am-InGaZnO4, O atom (bonded to 1 In, 1 Ga and 1 Zn; to 1 In, 2 Ga and 1 Zn without the defect; 2.34 Å from the defect) at an O vacancy (charge +2; the missing O was bonded to 1 In, 1 Ga and 1 Zn; nearest metals In at 2.2 Å, Ga at 2.4 Å, Zn at 2.7 Å, Zn at 2.8 Å and In at 3.2 Å) | LAK on r²SCAN geometries (remark: such values missed their lab check; a learned potential made the glass) | quadrupole coupling C_Q of ¹⁷O 5.62 MHz
a-In–Ga–Zn–O with cation ratio In:Ga:Zn = 3:2:1, O atom (bonded to 1 In, 1 Ga and 1 Zn; 2.84 Å from the defect) at an O vacancy holding two H (charge 0; as two H on metals; the missing O was bonded to 2 In and 1 Zn; nearest metals In at 2.0 Å, Zn at 2.3 Å, In at 2.4 Å, Ga at 2.8 Å and Ga at 3.4 Å) | HSE06 on r²SCAN geometries (remark: such values missed their lab check; a learned potential made the glass) | quadrupole coupling C_Q of ¹⁷O 4.51 MHz
a-In–Ga–Zn–O with cation ratio In:Ga:Zn = 4:2:3, O atom (bonded to 2 Ga and 1 Zn; to 1 In, 2 Ga and 1 Zn without the defect; 2.89 Å from the defect) at interstitial H (charge +1; as a hydroxyl; nearest metals Zn at 2.3 Å, In at 2.4 Å, Ga at 2.5 Å, Zn at 2.7 Å and In at 3.0 Å) | HSE06 on r²SCAN geometries (remark: such values missed their lab check; a learned potential made the glass; includes a lasting rearrangement of the glass) | quadrupole coupling C_Q of ¹⁷O 3.25 MHz